WRe2Ni9 (P6_3/mmc) by r2SCAN (remark: the magnetic order is undecided) => net magnetization 0.00 Bohr magnetons per atom
PdAl2 (R3), no spin by r2SCAN => E_f -0.66 eV/atom